formula  space group  theory  formation energy from the elements [eV atom⁻¹]
Na₃Li₅F₈  F222, #22  r²SCAN  -3.04
EuPtBi  P6₃/mmc, #194  r²SCAN  -0.85
Cu₂CoI₄  I4̄2m, #121  HSE  -0.49
V4MnB2P  I4/mcm  r²SCAN  -0.83